First-principles data

PBE+U predicts that rhombohedral Fe8ZnMn3O16 (space group R3m) has an E_f of -1.8 eV per atom.

RPBE predicts that tetragonal MnYSi (space group P4/nmm) (remark: doubtful: it includes the strain energy of another functional's geometry) has an E_f of -0.6 eV per atom.

MACE-MPA-0 (machine-learned potential) gives Fe3Sn (space group P63/mmc) an E_f of 0.1 eV per atom.

MACE-MPA-0 (machine-learned potential) gives orthorhombic HfZrPb2O6 (space group Amm2) an E_f of -2.7 eV per atom.